DFT results

At the PET-OMat-S (machine-learned potential) level, Ge3Si7 (R3m, #160) (ε_biax = +1.5% in the (0001) plane) shows a volume of 22 Å³/atom. According to PBE, K2FeCoSe4 (C2, #5) (ε_biax = +1.2% in the (001) plane) has a net magnetic moment of 0.1 μB/atom. At the PBEsol level, MnFeNi2 (Imm2, #44) (ε_biax = -0.5% in the (100) plane) shows a longest distance from Mn to its first shell of neighbours of 2.481 Å and a strain normal to the (100) plane of 0.469 %. Measurements on TiO2 (anatase, I41/amd) find an electron mass of 1 m_e (smallest effective mass, slightly oxygen-deficient). According to GFN1-xTB (tight binding), titania (P6422, #181) has a mean electron effective mass of 2.01 m_e. According to r2SCAN, cobalt monogermanide (P63/mmc, #194) has a density of states within about 0.2 eV of the Fermi level of 0.507 states/eV per atom and a mean Fermi velocity of 5.469 10⁵ m/s. At the PBEsol level, CoNiCu (Cm, #8) shows a shortest distance from Co to its first shell of neighbours of 2.394 Å and a longest distance from Co to its first shell of neighbours of 2.525 Å. At the PBE level, a sheet of TiPt2S2Se4 (+1% uniaxial strain along a shortest lattice vector) (remark: doubtful) shows an electron affinity of 4.9 eV. At the PBE+D3(BJ) level, NbMo2ReS8 (P-6m2, #187) (ε_biax = -1.5% in the (0001) plane) shows a strain normal to the (0001) plane of 0.541 %. According to PBEsol, paraelectric LN (R-3c, #167) has a hole mass (harmonic mean over directions) of 1.793 m_e. According to HSE06, Sr2ZrHfO6 (P4/mmm) has a calculated smallest direct gap of 5.330 eV. According to LDA, KMgBi (P4/nmm, #129) has a formation energy of -0.6 eV/atom. At the PBE+D3(BJ) level, RbLiF2 (C2/c, #15) (+2.4% [100] uniaxial strain) (remark: doubtful) shows a hole mass (harmonic mean over directions) of 6.088 m_e. In the lab, KCl (Fm-3m) shows a band gap of 8.2 eV. According to GW (G₀W₀@PBEsol), potassium chloride has a calculated band gap of 8.1 eV. According to PET-OMAD-S+D3(BJ) (machine-learned potential), Al4TeSeS2 (P3m1) has a volume of 23 Å³/atom. According to r2SCAN, cesium chloride (F-43m, #216) (remark: doubtful: it includes the strain energy of another functional's geometry) has an energy relative to the rocksalt structure of 126.6 meV/atom. At the PBE level, NaScMn4As4 (C2/m, #12) shows a density of states within about 0.2 eV of the Fermi level of 0.572 states/eV per atom, a spin polarisation near the Fermi level of -14.14 % and a largest spin moment on one atom of 1.974 μB. At the PBEsol level, MgSnAs2 (Ima2, #46) shows a formation energy of -0.1 eV/atom. At the PW91 level, HfTi3Si4 (Pm) (Pm order with 30% unlike pairs) (remark: doubtful: it includes the strain energy of another functional's geometry) shows a formation energy of -0.7 eV/atom. According to r2SCAN, an atomically thin sheet of lead(II) selenide has a calculated smallest direct gap of 1.664 eV. At the PBE level, Mg2ZrSiO6 (R3, #146) shows a formation energy of -2.8 eV/atom. According to PBEsol, an atomically thin sheet of GeBi2Te4 (remark: doubtful) has an electron affinity of 4.4 eV. At the PBE+D3(BJ) level, molybdenum mononitride (P63/mmc, #194) shows a density of states within about 0.2 eV of the Fermi level of 0.380 states/eV per atom and an energy relative to the P63mc structure of 10.11 meV/atom. According to PBEsol, Sc3NiC4 (Immm, #71) has a density of states within about 0.2 eV of the Fermi level of 0.275 states/eV per atom. According to LDA, rhombohedral cadmium metastannate (+1.5% [0001] uniaxial strain) has a mean transverse strain of -0.370 %.